Task: estimate the r2SCAN+rVV10 result for Pb31MnSe32 [Pm-3m].
Answer: bulk elastic modulus 55 GPa

Task: estimate the r²SCAN result for vacancy-ordered double perovskite cesium hafnium iodide.
Answer: heat of formation -1.46 eV per atom